Simulation summary

Within PBE+D3(BJ), the palladium nickel telluride PdNiTe4 [P2/m, No. 10] ([010], [100] shear strain component = +1.5%) is found to have a mean nearest-neighbour (NN) spacing of 2.606 Å, a shortest Te–neighbor distance in the first coordination shell of 2.582 Å and a distance from Te to its farthest first-shell neighbor of 2.699 Å.
Rb2Li2AsBr [R3m] (on the lattice of K2Li2AsBr) was studied in PBEsol, where its mean nearest-neighbour (NN) spacing equals 2.888 Å and its avg. 1NN shell distance (Rb site) equals 3.213 Å.
A sheet of Bi2InSbSe6 was studied in r²SCAN, where its mean nearest-neighbour (NN) spacing equals 2.778 Å, its thickness excluding van der Waals radii equals 6.862 Å, its a-axis length equals 4.075 Å, its unit-cell parameter b equals 7.132 Å and its avg. 1NN shell distance (Se site) equals 2.918 Å.
Within r²SCAN, SnGeSi14 [P-42m, No. 111] (+4.5% [001] uniaxial strain, lateral dimensions fixed) is found to have a mean nearest-neighbour (NN) spacing of 2.414 Å, a shortest Si–neighbor distance in the first coordination shell of 2.399 Å and a distance from Si to its farthest first-shell neighbor of 2.566 Å.
the ruthenium silicide Ru7Si4 [P-6m2, No. 187] (same cell size and shape as Ni7Si4) was studied in PBE, where its mean nearest-neighbour (NN) spacing equals 2.295 Å and its avg. 1NN shell distance (Ru site) equals 2.507 Å.
the titanium platinum silicide TiPtSi [Pnma, No. 62] (-4.5% biaxial strain parallel to (001), zero out-of-plane strain) was studied in PBEsol, where its mean nearest-neighbour (NN) spacing equals 2.395 Å, its shortest Pt–neighbor distance in the first coordination shell equals 2.335 Å and its distance from Pt to its farthest first-shell neighbor equals 2.962 Å.
Ga4Te2SeS [P3m1, No. 156] was studied in PBE+D3(BJ), where its mean nearest-neighbour (NN) spacing equals 2.501 Å, its a-axis length equals 3.896 Å, its lattice constant c equals 16.11 Å and its mean bond length between the Ga site and its 4 nearest neighbours equals 2.529 Å.
KSe3I [R3m] (on the lattice of KS3I) was studied in PBEsol, where its mean nearest-neighbour (NN) spacing equals 2.641 Å and its avg. 1NN shell distance (Se site) equals 2.436 Å.
Within r²SCAN, the tantalum titanium silicide TaTi2Si6 [C222, No. 21] (same cell size and shape as TaTi2Al6) is found to have a mean nearest-neighbour (NN) spacing of 2.707 Å and an avg. 1NN shell distance (Si site) of 2.929 Å.
Within PBE, a freestanding sheet of Li2Ga2S3Te is found to have a mean nearest-neighbour (NN) spacing of 2.368 Å, a thickness excluding van der Waals radii of 7.756 Å, an a-axis length of 3.561 Å, a unit-cell parameter b of 12.68 Å and a mean bond length between the Li site and its 4 nearest neighbours of 2.624 Å.
Within r²SCAN, ZrNi6Si6 [P6/mmm] (+1.5% uniaxial strain along [0001], other dimensions held) is found to have a mean nearest-neighbour (NN) spacing of 2.392 Å, a shortest Zr–neighbor distance in the first coordination shell of 2.633 Å and a distance from Zr to its farthest first-shell neighbor of 3.119 Å.
Within PBE, a freestanding sheet of manganese gallium aluminum telluride MnGaAlTe4 is found to have a mean nearest-neighbour (NN) spacing of 2.677 Å, a thickness excluding van der Waals radii of 10.71 Å, an a-axis length of 4.204 Å and an avg. 1NN shell distance (Te site) of 2.719 Å.
GeBi2S2Te2 [I-4m2, No. 119] (same cell size and shape as SnBi2S2Te2) was studied in PBE, where its mean nearest-neighbour (NN) spacing equals 2.922 Å and its mean bond length between the Ge site and its 6 nearest neighbours equals 2.978 Å.
Within r²SCAN, PZO [P4mm, No. 99] is found to have a mean nearest-neighbour (NN) spacing of 2.135 Å, an a-axis length of 4.134 Å and a mean bond length between the Zr site and its 5 nearest neighbours of 2.070 Å.
WHf3S4Te4 [P3m1, No. 156] (same cell size and shape as WMo3S4Te4) was studied in rVV10, where its mean nearest-neighbour (NN) spacing equals 2.713 Å and its mean bond length between the Hf site and its 6 nearest neighbours equals 2.793 Å.
Within PBE, Pd2GeSi [Pmn21, No. 31] (+3% [010] uniaxial strain, lateral dimensions fixed) is found to have a mean nearest-neighbour (NN) spacing of 2.520 Å, a shortest Si–neighbor distance in the first coordination shell of 2.470 Å and a distance from Si to its farthest first-shell neighbor of 2.975 Å.
Cd2Zn3O5 [R3m] (on the lattice of Mg2Zn3O5) was studied in PBEsol, where its mean nearest-neighbour (NN) spacing equals 1.929 Å and its mean bond length between the Cd site and its 4 nearest neighbours equals 2.088 Å.
the yttrium scandium indium nitride YSc2InN4 [I4/mmm, No. 139] (-4.5% [110] uniaxial strain, lateral dimensions fixed) was studied in PBE, where its mean nearest-neighbour (NN) spacing equals 2.293 Å, its shortest In–neighbor distance in the first coordination shell equals 2.293 Å and its distance from In to its farthest first-shell neighbor equals 2.336 Å.
Sc2Sb2Te3 [R-3m] (on the lattice of Sc2Bi2Te3) was studied in PBE+D3(BJ), where its mean nearest-neighbour (NN) spacing equals 2.944 Å and its mean bond length between the Sb site and its 12 nearest neighbours equals 3.575 Å.
A freestanding sheet of manganese iodide was studied in PBEsol (remark: not the ground state), where its mean nearest-neighbour (NN) spacing equals 2.860 Å, its thickness excluding van der Waals radii equals 3.279 Å, its a-axis length equals 4.060 Å and its mean bond length between the Mn site and its 6 nearest neighbours equals 2.860 Å.
Within PBE, a sheet of Nb2ReMoS8 is found to have a mean nearest-neighbour (NN) spacing of 2.415 Å, a thickness excluding van der Waals radii of 3.146 Å, an a-axis length of 6.507 Å, a unit-cell parameter b of 11.28 Å and a mean bond length between the Re site and its 6 nearest neighbours of 2.406 Å.
Within PBE, the tantalum niobium carbide Ta2NbC3 [P-6m2, No. 187] (same cell size and shape as Ta2NbN3) is found to have a mean nearest-neighbour (NN) spacing of 2.235 Å and a mean bond length between the C site and its 6 nearest neighbours of 2.235 Å.
A freestanding sheet of vanadium(III) chloride (in-plane εxx = εyy = +4.5%) was studied in PBEsol, where its mean nearest-neighbour (NN) spacing equals 2.362 Å, its thickness excluding van der Waals radii equals 2.681 Å, its shortest Cl–neighbor distance in the first coordination shell equals 2.362 Å and its distance from Cl to its farthest first-shell neighbor equals 2.362 Å.
TaSi5C6 [P3m1] (-2.4% biaxial strain in the (11-20) plane, other dimensions held) was studied in r²SCAN, where its mean nearest-neighbour (NN) spacing equals 1.871 Å, its shortest Si–neighbor distance in the first coordination shell equals 1.844 Å and its distance from Si to its farthest first-shell neighbor equals 1.880 Å.